Task: estimate the r2SCAN meta-GGA result for ScMg5 intermetallic (Cmmm, #65).
Answer: shear modulus μ 19 GPa and Young's modulus (Y) 51 GPa

Task: estimate the r²SCAN+rVV10 result for silver mercury indium telluride (AgHg2InTe4) (I-42m, #121).
Answer: shear modulus μ 13 GPa and Young's modulus (Y) 36 GPa

Task: estimate the r2SCAN meta-GGA result for ScMoGe (Pnma).
Answer: shear modulus μ 85 GPa and Young's modulus (Y) 212 GPa

Task: estimate the r²SCAN+rVV10 result for CaHg2Bi intermetallic (I4/mmm, #139).
Answer: shear modulus μ 13 GPa and Young's modulus (Y) 36 GPa

Task: estimate the r²SCAN+rVV10 result for zirconium germanide (ZrGe) (Pnma, #62).
Answer: shear modulus μ 78 GPa and Young's modulus (Y) 197 GPa

Task: estimate the r2SCAN meta-GGA result for Sc3InO (Pm-3m).
Answer: shear modulus μ 68 GPa and Young's modulus (Y) 168 GPa

Q: What does r²SCAN+rVV10 give for ScNiSn intermetallic (Pnma, #62)?
A: The shear modulus μ is 45 GPa and the Young's modulus (Y) is 119 GPa.

Task: estimate the r²SCAN+rVV10 result for Ge3VS8F48 (P-1, #2).
Answer: shear modulus μ 6 GPa and Young's modulus (Y) 16 GPa